harmonic transition-state theory on optB88-vdW//rev-vdW-DF2 predicts that the reaction CH3CH2I* → CH3CHI* + H* on Ni(111) (remark: the same calculation in rev-vdW-DF2 missed its lab check on barriers; the path may rise further; only an estimate, as no saddle converged; a reactant or product has no intact minimum; further bonds break past the saddle) has a log₁₀ of the forward rate constant k$_f$ (s⁻¹) at 200 °C of 8.5, a log₁₀ of the forward rate constant k$_f$ (s⁻¹) at 300 °C of 9.0, a log₁₀ of the forward rate constant k$_f$ (s⁻¹) at 400 °C of 9.4 and a log10 of the reactive uptake coefficient per gas-surface collision at T = 300 °C of 0.0.
rev-vdW-DF2 gives IrCl(CO)$_3$ adsorbed on the mixed aluminum/iridium-terminated (110) face of IrAl already covered with 5.9 CH$_3$ species per square nanometer (A = 1.02 nm²) (remark: this method missed its lab check on clean surfaces) an adsorption energy, with more negative values meaning stronger binding of -2.62 eV.
PW6B95-D3(BJ)//ωB97X-D3(BJ) predicts that the gas-phase reaction Ti(N(CH3)2)4 + Si(NH2)4 → Ti(N(CH3)2)3(NH2) + Si(NH2)3(N(CH3)2) (second reactant: a molecular model of an amino group; surface modeled: silicon nitride) (remark: not checked against measurements; DFT didn't confirm the whole path; a lower saddle may exist) has an enthalpy of the singlet transition state for step 2 of 2 relative to the separated reactants at 298 K of 34.3 kJ/mol.
r2SCAN with a full core hole gives an O atom (neighbours Zn at 1.94 Å (which has 4 O), Zn at 1.98 Å (4 O), Zn at 2.02 Å (5 O), In at 2.13 Å (5 O)) in amorphous InZnO_x (In/Zn = 1/5) (pristine structure from quench run 2, 1 eV line broadening, absolute energy scale set by the measured peak of ZnO) (remark: such values missed their lab check; a learned potential made the glass) an O K-edge absorption onset at a cross section of 0.25 Mb of 532.06 eV, a center of mass of the O K-edge XAS spectrum between 528 and 548 eV of 538.72 eV, an E$_{peak}$ (O K-edge XAS, peak 1 of 3) of 535.3 eV, a position of the 2nd of 3 oxygen K-edge absorption peaks of 538.7 eV and an energy of the 3rd of 3 peaks in the O K-edge XAS spectrum of 544.2 eV.
r2SCAN-D4/SMD//B3LYP-D4 predicts that Ge–Si bond oxidation by aqueous H$_2$O$_2$/HF in the Ge(SiH$_3$)$_3$-SiH$_3$ cluster model of SiGe (cluster + 3 explicit waters, 1 mol dm⁻³ etchant as a preassociated complex, competing non-lowest path, single-step oxidation) (remark: this method missed its lab check; ωB97M-V's barriers for Ge and SiGe are far above those from measured etch rates) has an overall free-energy barrier ΔG‡ (25 °C, largest climb from the reactants or any earlier minimum) of 79.2 kJ/mol.
DFT (r2SCAN) gives a Si dangling bond (backed by three C) with Sb in place of the Si near the interface of nitrided SiO2 on the polar faces of 4H-SiC (interface 1 of nitrided SiO$_2$ on Si-face 4H-SiC (0001), 0.7 Å into the 4H-SiC) (remark: one site in one model; one charge is only metastable; the same calculation in HSE06 missed its lab check) a (+1/0) charge transition level above the VBM of 4H-SiC of -0.30 eV.
harmonic transition-state theory on optB88-vdW//rev-vdW-DF2 gives Si$_2$H$_6$* dissociation to 2 SiH$_3$* on the Si-terminated (112) surface of tetragonal MoSi$_2$ with 4.8 Cl adatoms per nm² (A = 1.24 nm²) (remark: the same calculation in rev-vdW-DF2 missed its lab check on clean surfaces' barriers; the surface itself rearranges; the layer rearranges into a higher form than its reference, and a lower one may exist; DFT didn't follow the whole path; further bonds break past the saddle) a log₁₀ of the forward rate constant k$_f$ (s⁻¹) at 200 °C of 0.3, a log₁₀ of the forward rate constant k$_f$ (s⁻¹) at 300 °C of 2.2, a log₁₀ of the forward rate constant k$_f$ (s⁻¹) at 400 °C of 3.6, a common logarithm of the rate constant of the back reaction in s⁻¹ per site, at 300 °C and unit coverages of -2.5 and a base-10 logarithm of the reaction probability per incident gas molecule at 300 °C, if not blocked by the layer of -10.4.
r2SCAN ΔSCF predicts that an O atom (of a hydroxyl; neighbours Ga at 2.02 Å (which has 5 O), In at 2.17 Å (6 O), Zn at 2.23 Å (4 O); H at 0.969 Å; 0.97 Å from the defect) at interstitial H (charge -1; as a hydroxyl; nearest metals Ga at 2.5 Å, Zn at 2.7 Å, In at 2.7 Å, Ga at 3.0 Å and In at 3.0 Å) in a-In–Ga–Zn–O with cation ratio In:Ga:Zn = 1:4:1 (remark: a learned potential made the glass; it may ionize in a larger cell; metals trap two of the electrons, and in HSE06 such forms are almost never as stable as charge +1; includes a lasting rearrangement of the glass; without the cell's charged background, about 0.2 eV higher per unit of positive charge) has an O 1s XPS binding energy shift vs. the mean over O atoms in the defect-free film of 1.52 eV.
DFT (r2SCAN) predicts that an O atom (bonded to 4 In; 3.47 Å from the defect) at an O vacancy holding one H (charge +1; as H on metal; the missing O was bonded to 2 In and 1 Zn; nearest metals Zn at 1.9 Å, In at 2.2 Å, In at 2.5 Å, Zn at 3.2 Å and In at 3.2 Å) in amorphous InZnO_x (In/Zn = 5/1) (remark: not checked against measurements; a learned potential made the glass; without the cell's charged background, about 0.2 eV higher per unit of positive charge; with the core hole its sign may differ) has an O 1s BE shift (initial state only) vs. mean O BE of the defect-free film of -0.22 eV and an O 1s BE shift (initial state only, same atom, defective minus pristine) of 0.12 eV.
r2SCAN on HSE06 geometries predicts that Ca on Y's site next to Hf on Y's site in cubic Y2O3 in Ia-3 (charge -1, spin 1/2, on the Y site with 6 O at a mean 2.28 Å and the Y site with 6 O at a mean 2.28 Å, about C1 symmetry, nucleus: O with 4 Y at 2.22 to 2.28 Å, 4.15 Å from the atom with the most spin) has a ¹⁷O C$_Q$ of -0.94 MHz and a local spin population from Voronoi analysis of 0.066 electrons.
rev-vdW-DF2 predicts that the band of the S-H stretch of weakly hydrogen-bonded SH2 bonded to Zn (the 2nd highest in wavenumber of 3 such; one mode per cell) at the reacting site before the step S-H* + SiMe3(NMe2) → S-SiMe3* + HNMe2 on H$_2$S/zb-ZnS(110) (one molecule per top-layer Zn, 1/3 dissociated into SH and H) (simulation cell of 1.2 nm²) (remark: not checked against measurements) has an I$_{IR}$ per cell (E ⊥ surface) of 24 km/mol.
hybrid DFT (HSE06) gives the (N$_\text{O}$ + Sr$_\text{Zr}$) complex in baddeleyite (zirconia) (most stable geometry for each charge state) (remark: not checked against measurements) a charge-state transition level (3+/2+) referenced to the VBM of 1.25 eV, a linear pressure coefficient of ε(+3/+2) − E$_{VBM}$ of 9 meV/GPa and a pressure coefficient of the (+3/+2) transition level relative to the conduction band, as depth below the CBM of -12 meV/GPa.
HSEsol predicts that the (Na$_\text{Cu}$ + H$_\text{i}$) complex in cuprite (cuprous oxide) (most stable geometry for each charge state) (remark: the supercell may bias an open shell's anisotropy; not checked against measurements) has an algebraically smallest eigenvalue of P$_{ij}$, the elastic dipole tensor, in the 0 charge state (positive if the crystal expands) of 5.7 eV, a P$_2$ (q = 0), elastic dipole tensor eigenvalue with P$_1$ ≤ P$_2$ ≤ P$_3$ (positive for expansion) of 7.2 eV and a largest eigenvalue of the defect force-dipole tensor at charge 0 (positive when the defect expands the lattice) of 9.1 eV.
HSE06 ΔSCF on r2SCAN geometries predicts that an O atom (neighbours Zn at 1.91 Å (which has 4 O), Zn at 1.91 Å (4 O), In at 2.02 Å (5 O)) in a-In–Ga–Zn–O with cation ratio In:Ga:Zn = 2:1:3 (no defects, quench #5) (remark: not checked against measurements; a learned potential made the glass) has an O 1s XPS binding energy shift vs. the mean over O atoms in the defect-free film of -0.60 eV.
HISS gives interstitial C near the interface of amorphous HfO2 on amorphous InGaZn4O7 (0.4 Å into the amorphous HfO2 from interface 2, bonded to 3 O at charge +4, bonded to 2 O + 1 Zn at charge +2, Fermi level at the VBM of amorphous InGaZn4O7, against graphite) (remark: one site in one model; not converged with the cell's size; its depth differs with its charge; not checked against measurements) a defect formation energy E$_f$ for q = +4 of -11.45 eV.
r2SCAN+rVV10 gives the etch step (*C)CH3 → *CH + CH2(g) (CH2 leaving; once the site has reacted with 2 H2) on diamond(100)-(2×1), with one H on each dimer atom (in-plane cell area of 1.01 nm²) (remark: its k-points omit Γ, so the gap may be too wide) an E$_{HOMO}$ − E$_{vac}$ of the slab before reaction of -4.52 eV and a vacuum-referenced lowest unoccupied eigenvalue of the slab prior to the step of -0.30 eV.
TASK on r2SCAN geometries predicts that AlN (P63mc) with Pb on 2.78% of the Al sites (1.3×10²¹ cm⁻³) (periodic array of neutral dopants, at the undoped r2SCAN lattice, no spin-orbit coupling) (remark: not checked against measurements) has a dopant-induced shift ΔE of the lowest-lying sublevel of the minority-spin valence-band edge of -0.527 eV, a spectral weight of the lowest sublevel of the split VB edge for minority spin of 11 %, a ΔE on doping, 2nd-lowest split VBM level (minority spin) of 0.038 eV and a spectral weight of the second-lowest VBM-derived level (minority spin) of 84 %.
PW6B95-D3(BJ)//ωB97X-D3(BJ) gives the reactant complex of the gas-phase abstraction Ru(MeCp)2 + OH → Ru(cyclo[C(CH2)CHCHCHCH])(MeCp) + H2O (spin-1/2 state) (remark: not checked against measurements) an enthalpy relative to the separated reactants at 298 K of -18.8 kJ/mol.
LAK with a full core hole on r2SCAN geometries gives an O atom (neighbours Zn at 1.81 Å (which has 3 O), Ga at 1.84 Å (4 O), In at 2.07 Å (4 O); 2.31 Å from the defect) at an O vacancy (charge +2; the missing O was bonded to 2 In and 2 Zn; nearest metals In at 2.4 Å, Zn at 2.4 Å, Zn at 2.5 Å, In at 2.7 Å and Ga at 3.4 Å) in a-InGaZnO$_4$ (low density, 5.24 g/cc) (smeared by 1 eV, energy axis anchored to the peak position measured for ZnO) (remark: not checked against measurements; a learned potential made the glass) an O K-edge absorption intensity at the top of peak 1 of 3 (as a cross section) of 0.97 Mb, a peak absorption cross section at the oxygen K edge (2nd peak out of 3) of 1.11 Mb and an O K-edge XAS peak height (absolute cross section, 3rd of 3 peaks) of 0.45 Mb.
DFT (r2SCAN) predicts that the point defect C$_\text{Mg}$ in ordered Mg$_{0.25}$Zn$_{0.75}$Se in P-43m (ordered alloy) (remark: this charge state isn't settled) has a r$_{min}$(C–Se), charge state q = -2 of 1.80 Å and a C displacement from the ideal lattice site, charge state -2 of 2.98 Å.
DD-PBE0 on HSE06 geometries gives the (Sc$_\text{Hf}$ + Sn$_\text{Hf}$) complex in monoclinic hafnium oxide in P2$_1$/c (charge 0, spin 1/2, about C1 symmetry, nucleus: Sc with 7 O at 2.05 to 2.34 Å, part of the defect, 2.19 Å from the atom with the most spin) (remark: transition-metal guests' couplings missed their lab check) a ⁴⁵Sc isotropic hfc constant of -11.8 MHz and a b(⁴⁵Sc) (where A$_∥$ = a + 2b) of -0.32 MHz.
rev-vdW-DF2//r2SCAN+rVV10 gives initially pristine α-MoO$_3$(010) with HCl adsorbed at 7.0 nm⁻² (cell area 1.29 nm²) (remark: a rebuilt layer, which a real surface needn't reach; the slab may be too thin) a change in vacuum level on surface modification, aligned to the potential in the slab interior of -0.68 eV.
HSE06 ΔSCF on r2SCAN+rVV10 geometries predicts that an N atom (bonded to 3 H, and to Ga of the surface) of intact adsorbed NH3 on bare In0.5Ga0.5As(110) (coverage 0.69 per nm²) (remark: its lab check passed, but had no case like this; the alloy is an ordered stand-in) has an E$_B$(N 1s) (adsorbate-free surface E$_{vac}$ = 0, calibrated to one experimental line) of 405.35 eV.
optB88-vdW//rev-vdW-DF2 predicts that the reaction Ru(hfac)2(CO)2(g) + 6 (CH3)2NNH2(g) → Ru(s) + 6 CH3NCH2(g) + 6 HCN(g) + 6 CO(g) + H2(g) + 12 HF(g) (hfac: hexafluoroacetylacetonate) (remark: this method missed its lab check, putting depositions too far uphill) has a reaction energy without zero-point or thermal corrections of 10.22 eV, a reaction free energy ΔG(T = 200 °C, p$_i$ = 1 bar for each gas) of -10.18 eV, a reaction free energy ΔG(T = 300 °C, p$_i$ = 1 bar for each gas) of -13.95 eV and a reaction free energy ΔG(T = 400 °C, p$_i$ = 1 bar for each gas) of -17.73 eV.
r2SCAN ΔSCF on r2SCAN+rVV10 geometries gives a C atom (in C3H10NOSn; bonded to 3 H and N; one of 2 alike) of the adsorbed product of the step O-SnMe(NMe2)2* + H2O → O-SnMe(NMe2)(OH)* + HNMe2 (earlier: SnMe(NMe2)3 binds at O-H and loses NMe2 as HNMe2) on hydroxylated (0001) slab of wurtzite ZnO (bridging OH: 5.6 nm⁻²) (surface coverage 0.92 nm⁻²) (remark: its lab check passed, but had no case like this; the slab has an unscreened polarization field; the slab's own field lowers the top's lines by roughly 0.2 eV against the substrate's; the product may have lower forms) an E$_B$(C 1s) (adsorbate-free surface E$_{vac}$ = 0, calibrated to one experimental line) of 288.96 eV.
DFT (r2SCAN) predicts that an O atom (bonded to 1 In and 3 Zn; 3.34 Å from the defect) at an O vacancy with one H 3.4 Å away (charge -1; as H on metal; the missing O was bonded to 1 Ga and 2 Zn; the metals nearest to the vacant site are Zn at 1.6 Å, Zn at 1.7 Å, Zn at 2.1 Å, Zn at 2.2 Å and Zn at 3.3 Å) in a-In–Ga–Zn–O with cation ratio In:Ga:Zn = 1:1:4 (remark: not checked against measurements; a learned potential made the glass; it may ionize in a larger cell; metals trap two of the electrons, and in HSE06 such forms are almost never as stable as charge +1; includes a lasting rearrangement of the glass; without the cell's charged background, about 0.2 eV higher per unit of positive charge; with the core hole its sign may differ) has an O 1s BE shift (initial state only) vs. mean O BE of the defect-free film of 0.15 eV and an O 1s BE shift (initial state only, same atom, defective minus pristine) of -0.25 eV.
rev-vdW-DF2 gives the reaction ZrI2* + H* → ZrI* + HI* on Al-terminated D023-ZrAl3(110) (remark: this method puts whole depositions too far uphill) an energy of reaction with all species adsorbed separately of 1.98 eV.
HSE06 on r2SCAN+rVV10 geometries predicts that cubic rocksalt (B1) AlN with zinc and germanium substituting 8.33% and 8.33% of the cations, respectively (fully relaxed, single Al$_{40}$Zn$_4$Ge$_4$N$_{48}$ SQS) (remark: the same calculation in r2SCAN+rVV10 missed its lab check) has a total energy relative to the wurtzite structure of 394.6 meV per formula unit.
DFT (r2SCAN) predicts that Na on Sc's site in C-type Sc2O3 (on the 8a site with 6 O neighbours at a mean 2.12 Å) (remark: the spin is unsure) has a number of unpaired electrons (q = +2) of 2, a number of unpaired electrons (q = 0) of 0.0, a number of unpaired electrons (q = -1) of 1, a number of unpaired electrons (q = -2) of 0.0 and an on-site magnetic moment of Na in the +2 charge state, integrated over the PAW sphere of 0.00 Bohr magnetons.
PBEsol ΔSCF on r2SCAN+rVV10 geometries gives a surface Si atom (bonded to 3 N, and to F of the adsorbate; 0.2 Å below the adsorbate-free surface's top heavy atom; one of 3 alike) beside reacted NF3 (split into N (on N) and 3 × F (on Si)) on bare β-Si3N4(0001) (coverage 0.67 per nm²) (remark: its lab check passed, but had no case like this; the surface is metastable, as it has a lower form; other products may be lower) an E$_B$(Si 2p3/2) (adsorbate-free surface E$_{vac}$ = 0, calibrated to one experimental line) of 107.23 eV and a Si 2p3/2 core-level shift with respect to the substrate line of 0.51 eV.
LAK on r2SCAN geometries gives a Zn atom (bonded to 4 O and 1 H; to 4 O without the defect; 1.77 Å from the defect) at an O vacancy holding two H (charge 0; as two H on metals; the missing O was bonded to 4 Zn; nearest metals Zn at 2.0 Å, Zn at 2.1 Å, Zn at 2.4 Å, Zn at 2.8 Å and Zn at 2.9 Å) in amorphous GaZnO_x (Ga/Zn = 1/5) (remark: such values missed their lab check; a learned potential made the glass; includes a lasting rearrangement of the glass) a ⁶⁷Zn quadrupole coupling C_Q (eQV_zz/h) of 12.2 MHz.
HSE06 on r2SCAN geometries gives an O atom (bonded to 1 In and 2 Ga at 1.83 to 2.12 Å) (the lower in coupling of 2 such) in amorphous InGaO_x (In/Ga = 1/2) (no defects, quench #8) (remark: such values missed their lab check; a learned potential made the glass) an oxygen-17 quadrupolar coupling C_Q of 5.91 MHz.